compound  space group  case  theory  formation energy [eV]
W4C3  R-3m  neutral point defect W_i, 28-atom cell, C-rich  SevenNet-l3i5 (machine-learned potential)  8.93